First-principles data

Crystal, Space group, Case, Method, Result
ZrS2, P6_3mc, "Cl incorporated on the S sublattice (Cl_{S}) (site 1 of 2), 1/16 substitution", r2SCAN+D3(BJ), lattice constant a 3.664 Å; lattice constant c 11.85 Å; mean distance from the doped site to its 3 nearest neighbours 2.682 Å; change in volume per atom -0.236 %
La6As2SbP3, C2/m, -, PBEsol, volume 28.4 Å³/atom